Computed values

Crystal, Space group, Method, Remark, "Relative permittivity εr (electronic contribution, averaged over directions)", Long-wavelength index of refraction (isotropic average)
La2InS4Cl, #12, r2SCAN meta-GGA, -, 6.825, 2.612
Zn2TeSe, #8, DFT (PBEsol), doubtful, 6.934, 2.633
CsAsF4, C2, DFT (PBEsol), -, 2.215, 1.488
Sr2Sb2O7 weberite, -, r2SCAN+D4, -, 3.696, 1.922